compound & system & theory & remark & smallest-magnitude principal value of the ¹⁷⁷Hf hyperfine tensor [MHz] & principal component of A(¹⁷⁷Hf) with the second-largest magnitude [MHz] & largest-magnitude principal value of the ¹⁷⁷Hf hyperfine tensor [MHz] \\
\hline
monoclinic HfO$_2$ & $\mathrm{Mo_{Hf}}$ center, charge +1, spin 1/2, about C1 symmetry, nucleus: Hf with 7 O at 2.03 to 2.24 Å, 3.29 Å from the atom with the most spin & HSE06 hybrid DFT & hardly checked against measurements for such a metal; the isotropic part lacks core polarization & 8.34 & 8.75 & 10.1 \\